Task: estimate the a learned potential, on a structure that the potential relaxed and DFT didn't result for Al$_{5}$MnMg$_{3}$ (P$\bar{3}$m1).
Answer: MLIP-relaxed volume (no DFT relaxation) 17.51 Å3/atom, energy of formation ΔE$_{f}$ from a machine-learned interatomic potential at the geometry optimized with that potential rather than DFT -0.068 eV per atom and ML-potential decomposition energy (negative if stable, structure relaxed by the potential and not by DFT) 49 meV per atom

Q: What does a learned potential, on a structure that the potential relaxed and DFT didn't give for CuTa$_{2}$ (Pnma)?
A: The MLIP-relaxed volume (no DFT relaxation) is 15.95 Å3/atom, the energy of formation ΔE$_{f}$ from a machine-learned interatomic potential at the geometry optimized with that potential rather than DFT is 0.159 eV per atom and the ML-potential decomposition energy (negative if stable, structure relaxed by the potential and not by DFT) is 159 meV per atom.

Q: What does a learned potential, on a structure that the potential relaxed and DFT didn't give for Ag$_{3}$LaSb$_{2}$ (Cmcm)?
A: The MLIP-relaxed volume (no DFT relaxation) is 22.87 Å3/atom, the energy of formation ΔE$_{f}$ from a machine-learned interatomic potential at the geometry optimized with that potential rather than DFT is -0.419 eV per atom and the ML-potential decomposition energy (negative if stable, structure relaxed by the potential and not by DFT) is 150 meV per atom.

Task: estimate the a learned potential, on a structure that the potential relaxed and DFT didn't result for Cd$_{3}$Ti$_{4}$B$_{6}$ (P$\bar{6}$m2).
Answer: MLIP-relaxed volume (no DFT relaxation) 11.84 Å3/atom, energy of formation ΔE$_{f}$ from a machine-learned interatomic potential at the geometry optimized with that potential rather than DFT -0.738 eV per atom and ML-potential decomposition energy (negative if stable, structure relaxed by the potential and not by DFT) 2 meV per atom

Task: estimate the a learned potential, on a structure that the potential relaxed and DFT didn't result for NiSiP$_{2}$ (I$\bar{4}$2d).
Answer: MLIP-relaxed volume (no DFT relaxation) 16.83 Å3/atom, energy of formation ΔE$_{f}$ from a machine-learned interatomic potential at the geometry optimized with that potential rather than DFT -0.221 eV per atom and ML-potential decomposition energy (negative if stable, structure relaxed by the potential and not by DFT) 140 meV per atom

Task: estimate the a learned potential, on a structure that the potential relaxed and DFT didn't result for HB3O5 (Cc).
Answer: MLIP-relaxed volume (no DFT relaxation) 6.99 Å3/atom, energy of formation ΔE$_{f}$ from a machine-learned interatomic potential at the geometry optimized with that potential rather than DFT -2.392 eV per atom and ML-potential decomposition energy (negative if stable, structure relaxed by the potential and not by DFT) 44 meV per atom

Q: What does a learned potential, on a structure that the potential relaxed and DFT didn't give for LiKC$_{2}$ (P4/mmm)?
A: The MLIP-relaxed volume (no DFT relaxation) is 23.74 Å3/atom, the energy of formation ΔE$_{f}$ from a machine-learned interatomic potential at the geometry optimized with that potential rather than DFT is 0.092 eV per atom and the ML-potential decomposition energy (negative if stable, structure relaxed by the potential and not by DFT) is 170 meV per atom.

Task: estimate the a learned potential, on a structure that the potential relaxed and DFT didn't result for Nb$_{4}$Ge$_{3}$ (P$\bar{4}$2m).
Answer: MLIP-relaxed volume (no DFT relaxation) 16.51 Å3/atom, energy of formation ΔE$_{f}$ from a machine-learned interatomic potential at the geometry optimized with that potential rather than DFT -0.459 eV per atom and ML-potential decomposition energy (negative if stable, structure relaxed by the potential and not by DFT) 73 meV per atom

Q: What does a learned potential, on a structure that the potential relaxed and DFT didn't give for Sc4FeSi (P21/m)?
A: The MLIP-relaxed volume (no DFT relaxation) is 19.50 Å3/atom, the energy of formation ΔE$_{f}$ from a machine-learned interatomic potential at the geometry optimized with that potential rather than DFT is -0.285 eV per atom and the ML-potential decomposition energy (negative if stable, structure relaxed by the potential and not by DFT) is 115 meV per atom.

Q: What does a learned potential, on a structure that the potential relaxed and DFT didn't give for AlSc$_{2}$YBa$_{2}$O$_{8}$ (Pmc2$_{1}$)?
A: The MLIP-relaxed volume (no DFT relaxation) is 13.79 Å3/atom, the energy of formation ΔE$_{f}$ from a machine-learned interatomic potential at the geometry optimized with that potential rather than DFT is -3.594 eV per atom and the ML-potential decomposition energy (negative if stable, structure relaxed by the potential and not by DFT) is 72 meV per atom.

Q: What does a learned potential, on a structure that the potential relaxed and DFT didn't give for Li11AsCl8 (P1)?
A: The MLIP-relaxed volume (no DFT relaxation) is 18.74 Å3/atom, the energy of formation ΔE$_{f}$ from a machine-learned interatomic potential at the geometry optimized with that potential rather than DFT is -1.800 eV per atom and the ML-potential decomposition energy (negative if stable, structure relaxed by the potential and not by DFT) is 73 meV per atom.

Q: What does a learned potential, on a structure that the potential relaxed and DFT didn't give for Co$_{2}$Sm$_{2}$Si$_{2}$B (C2/m)?
A: The MLIP-relaxed volume (no DFT relaxation) is 16.02 Å3/atom, the energy of formation ΔE$_{f}$ from a machine-learned interatomic potential at the geometry optimized with that potential rather than DFT is -0.664 eV per atom and the ML-potential decomposition energy (negative if stable, structure relaxed by the potential and not by DFT) is 40 meV per atom.